ZnSnSeTe, point defect V_Zn^0 in a sheet, calculated in a cell of 36 atoms
functional: HISS
remark: doubtful
conduction band minimum below the vacuum level: 6.2 eV

GdNbO4 (I41/a), (001) surface, 5.5 Å film
functional: HSEsol
conduction band minimum below the vacuum level: 2.5 eV

cadmium mercury zinc selenide CdHg3ZnSe5 (Imm2), (010) surface plane, 8.5 Å thick film
functional: r2SCAN
conduction band minimum below the vacuum level: 4.5 eV

Ag3AsSe4(100) surface (Pmn21), 8.0 Å thick film
functional: HSE06
conduction band minimum below the vacuum level: 3.2 eV

LiCaAs (P4/nmm), (100) surface, 10.5 Å film
functional: LDA
conduction band minimum below the vacuum level: 2.3 eV

silver zinc indium sulfide Ag2ZnIn2S5 (Cm), (010) surface plane, 4.0 Å thick film
functional: PBEsol+D3
conduction band minimum below the vacuum level: 4.0 eV

indium hafnium oxide In2HfO5 (Cmcm), (001) surface plane, 5.4 Å thick film
functional: MVS
conduction band minimum below the vacuum level: 3.0 eV

chromium indium chloride Cr2InCl6 (P-31m), (11-20) surface plane, 9.3 Å thick film
functional: LDA
conduction band minimum below the vacuum level: 5.6 eV

Al3As2Sb (P63mc), (10-10) surface, 10.7 Å film
functional: HSE06
conduction band minimum below the vacuum level: 3.7 eV

HgLi2HF6(100) surface (C2/m), 11.2 Å thick film
functional: r2SCAN
conduction band minimum below the vacuum level: 7.9 eV

strontium gold tin sulfide SrAu2SnS4 (I222), (010) surface plane, 19.0 Å thick film
functional: r2SCAN
conduction band minimum below the vacuum level: 4.1 eV

strontium gold arsenide SrAuAs (P-6m2), (11-20) surface plane, 4.4 Å thick film
functional: HSE06
conduction band minimum below the vacuum level: 2.8 eV

MoWS2Te2 (Pm), 2D form, layer number N = 1
functional: HSE06
conduction band minimum below the vacuum level: 3.6 eV

InGa2Al2Sb5 (Cm), (010) surface, 6.6 Å film
functional: HISS
conduction band minimum below the vacuum level: 4.6 eV

strontium titanium oxide SrTiO3 (R-3), (11-20) surface plane, 5.4 Å thick film
functional: rev-vdW-DF2
conduction band minimum below the vacuum level: 2.3 eV
experimental value: SrTiO3 (Pm-3m): electron affinity 3.9 eV

Ga3Al2As4Sb (Cm), (010) surface, 8.2 Å film
functional: PBEsol
conduction band minimum below the vacuum level: 4.2 eV